formula & symmetry & functional & V/N [Å³/atom] \\
\hline
Co1 Ni1 Pd2 & Pmmm & EAM (force field) & 13 \\